Mo (110), bare, MoO2Cl2 adsorbed on a full inhibitor layer of diethyl sulfide (bound by Et2S → C2H5S* + C2H5*; 2.6 per nm²), less one molecule per cell,, slab cell with a surface area of 1.54 nm² by r2SCAN+rVV10 (remark: the reference layer relaxed to a lower form) → min. d(Mo···Mo) between adsorbate and surface 2.61 Å, nearest-neighbor distance from the molecule's O to surface Mo 2.02 Å, elevation of the precursor's Mo above the highest non-hydrogen atom of the undisturbed layer -1.7 Å, net Bader charge of the adsorbed molecule -1.84 e